Calculated properties

SrO-terminated, hydroxylated and reconstructed tetragonal SrTiO₃(001) surface with two-Sr-bridging OH and lattice OH, after uptake of 0.8 HCl per nm², 1.21 nm² surface cell by r2SCAN+rVV10 (remark: a rebuilt layer, which a real surface needn't reach; from a provisional projection) => average O-Sr back-bond ICOHP before surface modification (bonds that stay intact, surface O that receives 1 added H) -1.12 eV, mean ICOHP per intact O–Sr back bond in the modified surface, surface O carrying 1 added H -0.87 eV